Simulation summary

Within r2SCAN+U, LiNbO3-type FeO₃Sc in R3c, #161 is found to have an atomic volume of 10.9 A^3/atom. NaO₈Sb₃ in P6̄2m, #189 was studied in DFT (r2SCAN), where its magnetic moment equals 0.00 μB/atom. Within r2SCAN+U, FeO₅Sr₄ in Pmmn, #59 is found to have a largest site-resolved magnetic moment of 3.24 μ_B, a spontaneous magnetization of 0.00 T and a ferromagnetic stabilization energy relative to the lowest competing magnetic order of -53.7 meV per magnetic atom. Within DFT (r2SCAN), B₄Co₄Lu in P4₂/nmc, #137 is found to have a compression modulus of 241 GPa. F₄MnTl in C2/c, #15 was studied in hybrid DFT (HSE06), where its calculated bandgap equals 3.51 eV. Within r2SCAN+U, MnW2O7 in R-3 is found to have a largest site-resolved magnetic moment of 4.23 μ_B, a spontaneous magnetization of 0.00 T and a ferromagnetic stabilization energy relative to the lowest competing magnetic order of -2 meV per magnetic atom. Within r2SCAN+rVV10, layered LiO₂Rh is found to have a compression modulus of 140 GPa. AuCl₂Li in R3̄m, #166 was studied in r2SCAN+D4, where its calculated bandgap equals 3.07 eV.